Q: What does r²SCAN give for the (10-12) surface of Sr4Cd3Si5 (space group P63/mmc)?
A: The work function is 2.60 eV.

Q: What does r²SCAN give for the (211) surface of Fe2VSi (space group Fm-3m)?
A: The work function is 4.12 eV.